Simulation summary

MnS (P6$_3$/mmc) / DFT-PBEsol (remark: not the ground state) / incompressibility 151 GPa; vs experiment: MnS (alabandite, Fm-3m): bulk modulus = 81 GPa (XRD under pressure)
BiIn$_2$LiSe$_2$ (I$\bar{4}$m2) / DFT-r2SCAN / incompressibility 34 GPa
TiGa3 (Pm-3m) / DFT-PBEsol / incompressibility 105 GPa
Al$_2$AgTe$_4$ (P$\bar{4}$2m) / DFT-HSE06 / incompressibility 29 GPa
AuAgRh$_8$ (P2/m) / DFT-r2SCAN / incompressibility 235 GPa
B$_3$AlSb$_4$ (Amm2) / DFT-PBEsol / incompressibility 83 GPa
Hf$_2$S$_3$Se (C2/m) / PET-MAD-S 1.6+D3(BJ) (machine-learned potential) / incompressibility 34 GPa
GaSc$_4$YN$_6$ (P3m1) / MACE-MPA-0 (machine-learned potential) / incompressibility 183 GPa
AgFe$_2$Ti$_3$ (P4/mmm) / EAM (force field) / incompressibility 123 GPa
CuRb$_5$O$_2$Te (P4/mmm) / DFT-r2SCAN / incompressibility 22 GPa
Ag$_3$AuCa (I4mm) / DFT-r2SCAN / incompressibility 71 GPa
Pd$_2$CoIrSc$_4$ (R$\bar{3}$m) / MACE-MPA-0 (machine-learned potential) / incompressibility 122 GPa
C24H14N2O2Te2 (P21/c) / rVV10 / incompressibility 15 GPa
ZrAg$_2$Cs$_2$Se$_4$ (C222) / DFT-PBEsol / incompressibility 25 GPa
Al$_5$NiCoTa (Pmm2), in the TaNbNiAl$_5$ lattice / DFT-HSE06 / incompressibility 94 GPa
HfLi$_2$K$_2$Te$_4$ (C2/m) / DFT-PBEsol / incompressibility 26 GPa